formula; system; method; remark; lower bound on log10 of the ratio of the uptake rate on H-terminated SiGe to that on SiO2 at 150 °C; lower bound on log10 of the ratio of the uptake rate on H-terminated SiGe to that on SiO2 at 250 °C; upper limit of log10 S at 150 °C (S = uptake rate on H-terminated SiGe divided by that on SiO2); upper limit of log10 S at 250 °C (S = uptake rate on H-terminated SiGe divided by that on SiO2)
Si0.5Ge0.5(100)-(2×1), with one H on each dimer atom versus amorphous SiO2 with 4.1 OH per nm²; "initial uptake of HfCl4 after the inhibitor (dimethylamino)trimethylsilane (100 Pa; a layer with a one-molecule gap in each cell wherever it stays), p_precursor = 10 Pa"; transition-state theory on optB88-vdW//r2SCAN+rVV10 (no better than guessing on published processes); "r2SCAN+rVV10 missed its lab check on sticking probabilities; first steps on ideal surfaces, not a film's selectivity; one patch of a glass that a learned potential made; the limits are for a further step that takes 1 s or no time; the slab has a lower form; this approach missed its lab check on selectivity; uptake on SiO2 may be too high"; -13.6; -11.0; -10.6; -8.7